[r2SCAN+rVV10] a free-standing (-111) film of 5 cation layers cut from monoclinic (P21/c) Hf0.5Zr0.5O2, Hf and Zr in alternate planes, with 3 NH3 taken up on each face per 44 Å² cell (remark: not checked against measurements; sensitive to the arrangement of H): average bond length of 2-fold cation-coordinated NH2 at the termination with the lower vacuum level = 2.27 Å, mean net charge per NH2 from Bader analysis (bound to 2 cations, lower-vacuum-level face) = -0.64 e, mean bond distance of NH3 attached to 1 cation on the side with the lower vacuum level = 2.45 Å, mean Bader charge on NH3 coordinated to 1 cation on the lower-vacuum-level side = 0.03 e, avg. O bond length (O CN = 3, lower-E_vac side) = 2.12 Å, mean Bader partial charge of O with cation coordination number 3 at the lower-vacuum-level termination = -1.32 e